Simulation summary

NbS (P-3m1) | rev-vdW-DF2 | DOS within ~0.4 eV of E_F: 0.626 states/eV per atom
ordered InP0.5As0.5 (Pmm2), neutral V_In (site 2 of 5), 32-atom host supercell, chemical potentials taken from the elemental phases | AM05 (remark: doubtful: it includes the strain energy of another functional's geometry) | energy of formation: 4.0 eV
Ta2AuAl (Immm) | r²SCAN | DOS within ~0.4 eV of E_F: 0.549 states/eV per atom
Rb2LiAsO4 (P21), Ba_Rb (7-fold site), 1 of 8 replaced | HSE | substitutional energy: 0.0 eV
ordered Sc0.75Ga0.25N (Cmmm), Si_N (next to 2 Ga and 4 Sc), Si doping level: 25% | GGA-PBEsol | theoretical gap between the highest occupied and lowest unoccupied levels: 0.000 eV
CuO (copper(II) oxide) (P42/mmc), Nb_Cu, 1 of 16 replaced | r²SCAN | cell length a: 2.897 Å | c: 5.220 Å | average distance from the dopant site to its 4 nearest neighbors: 2.010 Å | ΔV_atom/V_atom: 0.245 %
PdCrO4 (I41md), Mo substituting for Cr, 1 in 4 | HSE | DOS within ~0.4 eV of E_F: 0.050 states/eV per atom | spin polarization around the Fermi energy: 82.46 % | total magnetic moment per cell: 8 μ_B | largest on-site spin moment: 2.501 μ_B
TiAuAl (I4mm) | GGA-PBEsol | E_f: -0.5 eV/atom
BaSO4 (barium sulfate) (Pnma), (1 0 0) face, 13.3 Å thick film | HSE (remark: doubtful) | electron affinity χ: 0.6 eV
MoCu3Te4 (P-43m), P substituting for Te, 1 in 16 | HSE | DOS within ~0.4 eV of E_F: 0.490 states/eV per atom
BaCaPb (P4/nmm), (0 0 1) face, 8.4 Å thick film | DFT-LDA | γ_surf: 0.4 J m-2
Sr2TaNO3 (Cmcm) | MACE-MPA-0 (machine-learned potential) | volume per atom: 15 Å³/atom
ordered ScSBr0.5I0.5, 2D slab | r²SCAN (remark: doubtful) | ionization energy: 6.5 eV
ZrTi2In5 (I4/mmm), (1 0 0) face, 6.4 Å thick film | GGA-PBEsol | γ_surf: 1.3 J m-2
CrVO4-type aluminium phosphate, Ge_P, 1 of 8 replaced | GGA-PBEsol | total magnetic moment per cell: 1 μ_B | largest on-site spin moment: 0.245 μ_B
NiSO4 (Cmcm), neutral Ni-on-S antisite, 36-atom cell, from the pure elements | r²SCAN (remark: not the ground state; doubtful) | energy of formation: 6.1 eV
MoPt5 (Cmmm), (1 0 0) face, 7.8 Å thick film | GGA-PBEsol | DOS within ~0.2 eV of E_F: 1.025 states/eV per atom
AuNbS3 (P21/m), Sn_Nb, 1 of 6 replaced | r²SCAN+D3(BJ) | cell length a: 7.476 Å | lattice constant b: 3.302 Å | c: 9.186 Å | average distance from the dopant site to its 7 nearest neighbors: 2.621 Å | ΔV_atom/V_atom: 1.254 %
α-boron (R-3m), (10-11) face, 8.0 Å thick film | r²SCAN | workfunction: 4.8 eV [lab value: B (phase not stated): work function 4.5 eV (photoelectric)]
CsHPtF6 (C2), Ga_Pt, 1 of 4 replaced | r²SCAN | cell length a: 8.005 Å | lattice constant b: 8.549 Å | c: 5.044 Å | average distance from the dopant site to its 6 nearest neighbors: 2.185 Å | ΔV_atom/V_atom: 2.604 %
Sc3PdGa2 (P4/mmm), (101) surface, 6.3 Å film | HISS | theoretical band-gap energy: 0.0 eV
HfWO4 (I41md), (110) surface, 4.8 Å film | WC (remark: doubtful: it includes the strain energy of another functional's geometry) | γ_surf: 1.6 J m-2
Ba6IrPt (R-3), (11-20) face, 11.4 Å thick film | r²SCAN | workfunction: 2.2 eV
BeCu (Pm-3m), (110) surface, 9.4 Å film | DFT-LDA | theoretical band-gap energy: 0.0 eV
Ti3ZnCN (P-3m1), neutral Zn_Ti (next to 3 N), 48-atom simulation cell | HISS | DOS within ~0.4 eV of E_F: 0.290 states/eV per atom
MnNi2Zn (I4/mmm) | WC | net spin moment: 1.0 μ_B/atom
Ti3AuN (Cmcm), P_N, 1 of 6 replaced | MS0 (remark: doubtful: it includes the strain energy of another functional's geometry) | substitutional energy: 2.8 eV
BaMg2AuAg (I4mm), K_Ba, 1 of 5 replaced | rev-vdW-DF2 | DOS within ~0.4 eV of E_F: 0.480 states/eV per atom
NiCuAl3, slab model of the (11-20) surface, thickness ≈ 8 Å, Co substituted for the outermost Al | GGA-PBEsol | DOS within ~0.2 eV of E_F: 0.762 states/eV per atom | spin polarization around the Fermi energy: -20.63 % | largest on-site spin moment: 1.100 μ_B
MoAl4 (Cm), Sn substituting for Mo (10-fold site), 1 in 6 | r²SCAN | cell length a: 5.300 Å | lattice constant b: 18.04 Å | c: 5.062 Å | average distance from the dopant site to its 10 nearest neighbors: 2.898 Å | ΔV_atom/V_atom: 1.254 %
CdAs2 (cadmium diarsenide) (P21/c) | HSEsol | theoretical E_g^dir: 0.569 eV
Ce2Pt2In (P4/mbm) | GGA-PBEsol (remark: doubtful: the average over energy may be far from the value at the Fermi level itself, and can even change the other way) | DOS within ~0.4 eV of E_F: 2.943 states/eV per atom